First-principles data

With AM05, we obtain for RhGe in #62 a DOS near EF (about ±0.2 eV) of 0.418 states/eV per atom.

Calculations on BaScLiTe₃ in #11 with r2SCAN0 yield a theoretical Eg^dir of 2.165 eV.